Calculated properties

1. C49-TiSi2, (001) facet, 8.9 Å thick: DFT (PBE) (remark: doubtful: it includes the strain energy of another functional's geometry) surface energy 1.58 J m⁻²
2. B1 BaS, (110) facet, 17.8 Å thick: WC (remark: doubtful: it includes the strain energy of another functional's geometry) surface energy 0.71 J m⁻²